With rev-vdW-DF2, we obtain for N2H4* dissociation to NH2NH* and H* on the Rh(111) surface at a Cp precoverage of 1.9 nm⁻² (lateral cell area: 1.57 nm²) (remark: this method missed its lab check on clean surfaces' barriers; any barrier to entering the layer is left out) an apparent activation energy relative to the gas-phase reactant of -0.40 eV. Calculations on CH3CH2I* → CH3CHI* + H* on Ir(111) already carrying 2.9 × 10¹⁴ PF3/cm² (lateral cell area: 1.03 nm²) with RPBE//rev-vdW-DF2 (remark: any barrier to entering the layer is left out; further bonds break past the saddle) yield an apparent activation energy relative to the gas-phase reactant of 1.22 eV. Calculations on CH3CH2I(ads) → CH3CHI(ads) + H(ads) on Ru(0001) with 1.3 nm⁻² of preadsorbed 2,4-dimethylpentadienyl (1.59 nm² cell, dmpd: 2,4-dimethylpentadienyl) with rev-vdW-DF2 (remark: this method missed its lab check on clean surfaces' barriers; any barrier to entering the layer is left out; only an estimate, as no saddle converged; further bonds break past the saddle) yield an apparent activation energy relative to the gas-phase reactant of -0.36 eV. Calculations on the reaction Mo(CH2CHCH2)Cp(CO)2* → Mo(cyclo[CCHCHCHCH])(CH2CHCH2)(CO)2* + H* on Mo(321) with RPBE//rev-vdW-DF2 yield an apparent activation energy relative to the gas-phase reactant of -1.36 eV.